First-principles data

1. Cs₂SrCdSb₂ (space group #115): HSE06 density 4.673 g/cm3, avg. NN distance r_NN 3.452 Å, a-axis length 5.272 Å, cell length c 9.070 Å, average Cs-site bond length (9 nearest neighbors) 4.078 Å